Simulation summary

At the PET-OMat-S (machine-learned potential) level, Pb₂MgGeSe₂S₂ [C2, No. 5] shows a formation energy of -0.61 eV per atom. According to HSE06 hybrid DFT, La₅Sn₂Ge [Pbam, No. 55] (remark: doubtful: it includes the strain energy of another functional's geometry) has a formation energy of -0.85 eV per atom. At the r2SCAN meta-GGA level, Y₂NBr₃ [C2/m, No. 12] shows a formation energy of -2.23 eV per atom. At the vdW-DF level, ZnIn2Se4 [P-42m] shows a formation energy of -0.65 eV per atom. According to HSE06 hybrid DFT, AuAg₄Al [Cmmm, No. 65] (remark: doubtful: it includes the strain energy of another functional's geometry) has a formation energy of -0.10 eV per atom. At the PET-OMAD-S (machine-learned potential) level, ordered Hf₁.₅Zr₀.₅Al [P3̄m1, No. 164] shows a formation energy of -0.31 eV per atom. According to MACE-MPA-0 (machine-learned potential), ordered Hf₃.₅Zr₀.₅CN [C2, No. 5] has a formation energy of -0.96 eV per atom. At the r2SCAN meta-GGA level, Zr₅TaRu₈Ga₂ [P2/m, No. 10] shows a formation energy of -0.69 eV per atom. According to optPBE-vdW, Co₇Ag₃ [Amm2, No. 38] (remark: doubtful: it includes the strain energy of another functional's geometry) has a formation energy of 0.30 eV per atom. In the lab, LiI (Fm-3m) shows a formation enthalpy of -64.8 kcal/mol (single crystal, 298 K). At the r2SCAN meta-GGA level, lithium iodide [Fm3̄m, No. 225] shows a formation energy of -1.50 eV per atom. According to r2SCAN meta-GGA, Mg₅In₆Ga [Immm, No. 71] has a formation energy of -0.10 eV per atom. At the rev-vdW-DF2 level, a nanosheet of ZrSnS₂Se₂ [Cm, No. 8] (1-layer) shows a formation energy of -0.84 eV per atom. At the r2SCAN meta-GGA level, TiCu₃Ni₂ [R3m, No. 160] shows a formation energy of -0.08 eV per atom. At the MACE-MPA-0 (machine-learned potential) level, LaNi₄Zn₂ [I4/mmm, No. 139] shows a formation energy of -0.26 eV per atom. At the HSE06 hybrid DFT level, LuInO3 [Pnma] shows a formation energy of -2.58 eV per atom. According to r2SCAN meta-GGA, Na2TaNbO6 [R3] has a formation energy of -2.82 eV per atom. According to r2SCAN+rVV10, La3NiSi3 [Imm2] has a formation energy of -0.78 eV per atom. According to DFT (PBEsol), AgZnPSO₃ [P1, No. 1] has a formation energy of -1.36 eV per atom. According to r2SCAN+rVV10, a nanosheet of Ca₂MnI₆ [P3̄1m, No. 162] (1-layer) has a formation energy of -1.71 eV per atom. According to r2SCAN meta-GGA, Pd₈Sn₃ [C2/m, No. 12] has a formation energy of -0.48 eV per atom. At the TM level, PZO [R3̄, No. 148] (remark: doubtful: it includes the strain energy of another functional's geometry) shows a formation energy of -2.52 eV per atom. At the r2SCAN+SOC level, VW₃Rh₈ [C2/m, No. 12] (remark: doubtful: it includes the strain energy of another functional's geometry) shows a formation energy of -0.19 eV per atom. At the DFT-LDA level, LaAuO [P4/nmm] (remark: doubtful: it includes the strain energy of another functional's geometry) shows a formation energy of -2.32 eV per atom. At the r2SCAN+D3(BJ) level, InGeTe₃ [P3̄1m, No. 162] shows a formation energy of -0.27 eV per atom. At the DFT (PBEsol) level, Y₂Cr₃FeCo₂C₂ [Fmmm, No. 69] (remark: not the ground state) shows a formation energy of 0.06 eV per atom. According to MS1, Ca₂LaInSe₂S₂ [P2/m, No. 10] has a formation energy of -1.75 eV per atom. According to PET-OMat-S (machine-learned potential), Co₂PtNi₂ [R3̄m, No. 166] has a formation energy of 0.04 eV per atom. According to r2SCAN meta-GGA, K2H4CdCr2O10 [P-1] has a formation energy of -1.68 eV per atom. At the r2SCAN meta-GGA level, CaAu₂AgZn₂ [P3̄m1, No. 164] shows a formation energy of -0.45 eV per atom. At the r2SCAN meta-GGA level, Nb2ZnAl3 [P63/mmc] shows a formation energy of -0.41 eV per atom. At the r2SCAN+SOC level, SrAg₃Ga₂ [C2/m, No. 12] (remark: doubtful: it includes the strain energy of another functional's geometry) shows a formation energy of -0.24 eV per atom. According to PET-OMat-S (machine-learned potential), Ti₆Ir₅ [Cmmm, No. 65] has a formation energy of -0.76 eV per atom.